First-principles data

an N dangling bond (backed by two Si) with added H near the interface of Si3N4 on Si(001), 0.6 Å into the Si from interface 1 by r²SCAN (remark: one site in one model; this method missed its lab check) → N-H bond length (charge state 0) 1.028 Å, harmonic N-H stretch wavenumber (charge state 0) 3301 cm-1, anharmonic N-H stretch wavenumber (charge state 0) 3110 cm-1, harmonic N-D stretch wavenumber (charge state 0) 2412 cm-1, anharmonic N-D stretch wavenumber (charge state 0) 2311 cm-1
amorphous In-Zn oxide (In:Zn = 1:5), O atom (of a hydroxyl; neighbours Zn at 1.97 Å (which has 4 O), Zn at 2.09 Å (4 O), Zn at 2.22 Å (5 O); H at 0.993 Å; 0.99 Å from the defect) at interstitial H (charge +1; as a hydroxyl; nearest metals Zn at 2.3 Å, Zn at 2.4 Å, Zn at 2.5 Å, Zn at 2.5 Å and Zn at 2.8 Å), 1 eV broadening, energy scale calibrated to ZnO's measured peak by r²SCAN with half a core hole (remark: such values missed their lab check; a learned potential made the glass) → onset of the O K-edge absorption (where the cross-section reaches 0.25 Mb) 533.21 eV, centroid of the O K-edge absorption (over 528 to 548 eV) 539.98 eV, peak energy of the O K-edge absorption (the only peak) 539.9 eV
amorphous form of Ga2O3, Ga atom (bonded to 4 O; 3.46 Å from the defect) at an O vacancy holding one H (charge -1; as H on metal; the missing O was bonded to 3 Ga; nearest metals Ga at 1.5 Å, Ga at 1.7 Å, Ga at 2.0 Å, Ga at 3.1 Å and Ga at 3.3 Å) by r²SCAN (remark: such values missed their lab check; a learned potential made the glass; metals trap two of the electrons; the sign means little, as η is near 1) → quadrupole coupling C_Q of ⁷¹Ga -17.9 MHz, field-gradient asymmetry η 0.95
heavily Cd-doped InAlP2 (P-4m2) with 6.25% substitution on the Al sublattice (6.8×10²⁰ cm⁻³), ordered alloy phase, periodic dopants in the neutral charge state, undoped r2SCAN lattice vectors, spin-orbit effects omitted by LAK on r²SCAN geometries (remark: not checked against measurements) → shift of the valence band edge on doping (aligned at the host's cores) 0.078 eV, spectral weight kept by the valence band edge 93 %, share of the valence band edge on Cd 2.1 %, shift of the conduction band edge on doping (aligned at the host's cores) 0.059 eV, spectral weight kept by the conduction band edge 97 %, share of the conduction band edge on Cd 1.0 %
Br at the bcc Mo Σ5 (210)[001] symmetric tilt GB, energetically preferred site, 0.89 nm² of boundary area per solute atom by r²SCAN → shortest Br-Mo distance from the solute 2.53 Å, Bader charge of the Br solute -0.75 e, Voronoi volume of the Br solute 17.0 Å³
ferroelectric orthorhombic hafnium oxide, defect pair of N substituting for O and Al substituting for Hf, charge -1, spin 1/2, on the O site with 3 Hf at a mean 2.10 Å, about C1 symmetry, nucleus: O with 1 Al at 1.99 Å and 2 Hf at 2.01 to 2.12 Å, 2.63 Å from the atom with the most spin by HSE (remark: the electron may be partly the host's own) → isotropic ¹⁷O hyperfine coupling a -7.09 MHz, axial ¹⁷O hyperfine coupling b (A∥ = a + 2b) -3.98 MHz, net spin on the atom (in its Voronoi cell) 0.021 electrons, net s spin on the atom (in its PAW sphere) 0.001 electrons, net p spin on the atom (in its PAW sphere) 0.018 electrons
Hf0.5Zr0.5O2 (polar orthorhombic, No. 29) doped with Sc and Mo on 12.5% and 6.25% of the cation sites respectively, cell relaxed to zero stress, single Hf13Zr13Sc4Mo2O64 SQS, all units switched together through Pbcm, oxygen penetrating the cation planes by r²SCAN+rVV10 (remark: not checked against measurements) → switching barrier 158.1 meV per formula unit, energy of the reversed state relative to the start, with the dopants left in place 0.8 meV per formula unit, spontaneous polarization (half the charge switched along c) 71.6 μC/cm²
In-Ga-O in the amorphous phase (In:Ga at. ratio 1:5), Ga atom (bonded to 4 O; to 5 O without the defect; 3.46 Å from the defect) at an O vacancy with one H 3.0 Å away (charge -1; as H on metal; the missing O was bonded to 3 Ga; the metals nearest to the vacant site are Ga at 1.4 Å, Ga at 1.7 Å, Ga at 2.2 Å, Ga at 3.5 Å and Ga at 3.5 Å) by HSE06 on r²SCAN geometries (remark: such values missed their lab check; a learned potential made the glass; metals trap two of the electrons, and in HSE06 such forms are almost never as stable as charge +1; includes a lasting rearrangement of the glass) → quadrupole coupling C_Q of ⁷¹Ga -19.2 MHz
α-gallium nitride, Ca substituting for Ga, charge 0, spin 1/2, about Cs symmetry, nucleus: N with 3 Ga at 1.96 to 1.98 Å and 1 Ca at 2.26 Å, with the most spin by PBEsol on HSE06 geometries → isotropic ¹⁴N hyperfine coupling a 12.5 MHz, axial ¹⁴N hyperfine coupling b (A∥ = a + 2b) 18.0 MHz, quadrupole coupling eQVzz/h of ¹⁴N 0.41 MHz, net spin on the atom (in its Voronoi cell) 0.391 electrons
2H-MoS2 (P63/mmc), C on S's site next to C on S's site, 2H polytype, at the measured lattice, charge 0, D3h symmetry, local vibrational mode: the 3rd highest of 5, shared by the defect's C and C, 2-fold degenerate by HSE → harmonic wavenumber 632 cm-1
3C-gallium phosphide, Cu substituting for Ga, charge 0, spin 1, about C3v symmetry, nucleus: P with 4 Ga at 2.36 to 2.38 Å, 5.92 Å from the atom with the most spin, mean of 6 alike by PBEsol on HSE06 geometries (remark: sensitive to the k-mesh; the isotropic part lacks core polarization; in a test radical the isotropic part was over 25% off the all-electron value) → isotropic ³¹P hyperfine coupling a 10.3 MHz, axial ³¹P hyperfine coupling b (A∥ = a + 2b) 7.08 MHz
amorphous LaAlO3 network, reaction Al-O + HF → Al-F + H-O of one molecule with one Al-O bond, in the product, for one typical 1.79 Å Al–O bond, with the attacked Al bonded to 4 O and the leaving O to 2 Al and 1 La at 93° and 126° to the bond by r²SCAN+rVV10 (remark: a learned potential made the glass; other bonds change too; the molecule falls apart with no barrier; the attacked bond doesn't fully break) → Bader charge of the attacked Al 2.50 e, Bader charge of the leaving O -1.53 e, Bader charge of the molecule's F -0.88 e, Bader charge of the transferred H 0.65 e
α-alumina (R-3c, #167), interstitial Mn, q = +3, S = 2/2, n_def = 1×10²⁰ cm⁻³, without phonon–carrier scattering, orientational average by r²SCAN + T-matrix and Boltzmann transport (remark: this method missed its lab check on dopants that give free carriers; the defect's scattering is probably a little low; leaves out scattering by the defect's spin or reorientation) → lattice thermal conductivity at 300 K (free paths limited by boundaries to 20 nm) 9.99 W/(m K), lattice thermal conductivity at 300 K (free paths limited by boundaries to 100 nm) 15.7 W/(m K), lattice thermal conductivity at 300 K (free paths limited by boundaries to 1000 nm) 23.3 W/(m K)
monoclinic IGZO (P2/m, #10), Co substituting for Ga, Ga and Zn ordered in rows, charge -1, spin 3/2, about Cs symmetry, nucleus: O with 1 Ga at 1.85 Å, 2 Zn at 1.96 Å and 1 Co at 2.26 Å, 2.26 Å from the atom with the most spin by PBEsol on HSE06 geometries → isotropic ¹⁷O hyperfine coupling a -8.79 MHz, axial ¹⁷O hyperfine coupling b (A∥ = a + 2b) -3.28 MHz, quadrupole coupling eQVzz/h of ¹⁷O 3.15 MHz, net spin on the atom (in its Voronoi cell) 0.048 electrons
aqueous conversion of [Cd(CH2N5)(OH)(H2O)4] (distorted octahedral, singlet, ligand bound by 1 ring N) to [Cd(CH2N5)(OH)(H2O)2] (tetrahedral, singlet, ligand bound by 1 ring N), balanced by liquid water; ligand, in any protonation state: 5-aminotetrazolate by LC-ωPBE-D3(BJ)/SMD//B3LYP-D4 with no outer waters (remark: not checked against measurements) → standard Gibbs energy change at 25 °C -7.4 kJ/mol
CH2 adsorbed on Ir(111) precovered with 1.9 hfac per nm², 1.61 nm² cell, hfac: hexafluoroacetylacetonate by RPBE//rev-vdW-DF2 (remark: the same calculation in rev-vdW-DF2 missed its lab check on clean surfaces) → formation energy (against CH4(g) and H2(g)) 1.24 eV
amorphous Si3N4 with 4.3 NH2 and 4.3 NH per nm², etch step (*N)3SiF + HCl(g) → (*N)2SiClF + *NH (HCl breaking the Si-N back bond), at the Si that starts bonded to F at 1.60, N at 1.73, N at 1.76 and N at 1.78 Å, whose 1.73 Å bond breaks, 1.16 nm² cell by HSE06-D3(BJ)//r²SCAN+rVV10 (remark: one patch of a glass that a learned potential made; one site of one small amorphous model; the surface is metastable, as it has a lower form) → calculated gap of the thin slab with its surface states (before the step) 4.57 eV, highest occupied level of the slab (before the step, relative to vacuum) -5.57 eV, lowest unoccupied level of the slab (before the step, relative to vacuum) -1.00 eV
ALD surface step NH3* + O* → NH2* + OH* on Rh(111) with 11.9 nm⁻² of preadsorbed O, supercell area of 1.01 nm² by r²SCAN+rVV10//rev-vdW-DF2 (remark: the same calculation in rev-vdW-DF2 missed its lab check on clean surfaces' barriers; the slab's lower magnetic state isn't used) → activation barrier from the separately adsorbed reactants 1.65 eV, reverse activation barrier from the separately adsorbed products 0.62 eV, energy of the transition state less that on the clean surface, both relative to the gas 1.40 eV
the aqueous cleavage of the Si-N bond of Si(NHSiH3)2F-NHSiH3 (a cluster model of silicon nitride) by acid hydrolysis with H3O⁺, 3 further explicit waters, etchant at 1 mol/L, associative path by ωB97M-V/SMD//B3LYP-D4 (remark: this method missed its lab check) → electronic energy of the third intermediate relative to the separated reactants (adduct) -59.0 kJ/mol
α-quartz silica (P3_221, #154), defect pair of Zr substituting for Si and Zr substituting for Si, charge -1, spin 1/2, about C1 symmetry, nucleus: Zr with 4 O at 1.93 to 1.97 Å, part of the defect, 3.06 Å from the atom with the most spin by PBEsol on HSE06 geometries (remark: hardly checked against measurements for such a metal; a lower, rearranged state exists; the orbital term is left out, and may be large; the isotropic part lacks core polarization) → axial ⁹¹Zr hyperfine coupling b (A∥ = a + 2b) -14.8 MHz
amorphous In-Ga-Zn oxide (In:Ga:Zn = 1:1:2), O atom (neighbours Zn at 1.96 Å (which has 4 O), In at 2.03 Å (4 O), In at 2.07 Å (5 O)), defect-free, quenched sample 8 by r²SCAN ΔSCF (remark: not checked against measurements; a learned potential made the glass) → core-level O 1s binding-energy shift (relative to its element's mean in the defect-free film) -0.31 eV
the gas-phase dissociative ionization e⁻ + InMe2(NEtMe) → InMe2⁺ + NEtMe + 2 e⁻ by CCSD(T)//ωB97X-D3(BJ) (remark: not checked against measurements) → thermochemical threshold energy at 0 K 8.65 eV
Mo3Si (Pm-3n), Mn migration by the vacancy mechanism, on Mo's site, paired with a vacancy of Mo by r²SCAN → Bader charge of Mn (in the lowest state) 0.55 e, magnetic moment of Mn (in the lowest state) 3.38 μB, relaxation volume (in the lowest state) -6.7 Å³, shortest Mn-Si distance (in the lowest state) 2.59 Å, shortest Mn-Mo distance (in the lowest state) 2.64 Å
bare GaAs(110), C atom (bonded to 3 H and N; C-N 1.47 Å; one of 2 alike) of intact adsorbed Sn(NMe2)4, coverage 0.74 per nm² by r²SCAN ΔSCF on r²SCAN+rVV10 geometries (remark: not checked against measurements; partly dissociated, with a bond stretched by over 18%) → core-level C 1s binding-energy shift (relative to C bonded to 3 H and N in gaseous Sn(NMe2)4) -0.87 eV, initial-state part of the C 1s shift (relative to C bonded to 3 H and N in gaseous Sn(NMe2)4) 0.88 eV, final-state (screening) part of the C 1s shift (relative to C bonded to 3 H and N in gaseous Sn(NMe2)4) -1.75 eV
amorphous InGaZnO_x (In/Ga/Zn molar ratio 2/3/1), O atom (bonded to 1 In, 2 Ga and 1 Zn; 2.76 Å from the defect) at an O vacancy holding two H (charge +2; as one H on metal and a hydroxyl; the missing O was bonded to 2 In and 1 Ga; nearest metals Ga at 1.8 Å, In at 2.1 Å, In at 2.5 Å, Ga at 2.9 Å and Zn at 3.1 Å) by r²SCAN (remark: not checked against measurements; a learned potential made the glass; without the cell's charged background, about 0.2 eV higher per unit of positive charge; with the core hole its sign may differ) → initial-state O 1s binding-energy shift (relative to its element's mean in the defect-free film) 1.22 eV, initial-state O 1s binding-energy shift (relative to the same atom without the defect) 0.17 eV
PtH2F4 + BH3 → PtH3F3 + BH2F (gas-phase ligand exchange) by ωB97M-V//ωB97X-D3(BJ) (remark: not checked against measurements; a species has a lower, rearranged form; strong spin-orbit coupling is left out) → reaction enthalpy at 298 K 109.0 kJ/mol, Gibbs energy of reaction at 100 °C and 1 bar 99.1 kJ/mol, Gibbs energy of reaction at 200 °C and 1 bar 96.7 kJ/mol, Gibbs energy of reaction at 300 °C and 1 bar 94.4 kJ/mol, Gibbs energy of reaction at 400 °C and 1 bar 92.0 kJ/mol
polar orthorhombic (Pca21) HfO2 with Gd on 12.5% of the cation sites and compensating vacancies on 3.12% of the O sites, film orientation (111), -2% biaxial strain, single quasi-random Hf28Gd4O62 supercell, lowest unconstrained path located for switching 32 formula units by HSE06 on r²SCAN+rVV10 geometries (remark: not checked against measurements) → switching barrier 51.3 meV per formula unit
clean anatase TiO2(101) surface, N atom (bonded to N and O) of intact adsorbed N2O, 0.86 nm⁻² coverage by r²SCAN+rVV10 → bond length N-N 1.13 Å, bond length N-O 1.17 Å, height above the adsorbate-free surface's top heavy atom 1.9 Å
w-aluminum nitride, Mn substituting for Al, total magnetic moment 4 μB for q = 0 and 5 μB for q = -1 by HISS (remark: such values missed their lab check) → relaxation energy (charge 0, from the geometry of charge -1) 0.88 eV, Huang Rhys factor (charge 0, from the geometry of charge -1) 12, effective phonon energy (charge 0, along the 0/-1 configuration coordinate) 68 meV, relaxation energy (charge -1, from the geometry of charge 0) 0.96 eV, Huang Rhys factor (charge -1, from the geometry of charge 0) 14, effective phonon energy (charge -1, along the 0/-1 configuration coordinate) 64 meV
Ga-Zn-O in the amorphous phase (Ga:Zn at. ratio 1:1), O atom (neighbours Ga at 1.85 Å (which has 4 O), Ga at 1.85 Å (4 O), Zn at 2.21 Å (4 O), Zn at 2.36 Å (5 O)), non-defective cell, melt-quench realization 4, spectrum broadened by 1 eV, photon energies calibrated using the experimental ZnO peak by r²SCAN with half a core hole (remark: such values missed their lab check; a learned potential made the glass) → onset of the O K-edge absorption (where the cross-section reaches 0.25 Mb) 532.38 eV, centroid of the O K-edge absorption (over 528 to 548 eV) 539.10 eV, peak energy of the O K-edge absorption (1st of 4 peaks) 535.2 eV, peak energy of the O K-edge absorption (2nd of 4 peaks) 538.5 eV, peak energy of the O K-edge absorption (3rd of 4 peaks) 540.6 eV, peak energy of the O K-edge absorption (4th of 4 peaks) 544.4 eV
cubic cadmium telluride (F-43m, #216), Na on Cd's site at the Te core of the Frank partial of interstitial type, b = 1/3⟨111⟩, line direction ⟨110⟩, stacking fault on (111), lowest-energy core structure found, one defect per 18.5 Å of dislocation line by r²SCAN (remark: this method missed its lab check in Si; includes the potential of a charged line, which depends on the cell) → binding energy to the dislocation (positive if they attract, Fermi level 0.27 eV above the valence band) 0.83 eV, binding energy to the dislocation (positive if they attract, Fermi level 1.13 eV above the valence band) 0.55 eV
O vacancy near the SiO2 interface on the polar faces of 4H-SiC (model 3), a-SiO2/4H-SiC(000-1) C-face, interface 2, 2.3 Å into the a-SiO2, site bonded to 2 Si by r²SCAN (remark: one site in one model; shallow levels aren't counted) → stable charge across the gap of 4H-SiC 0.00 e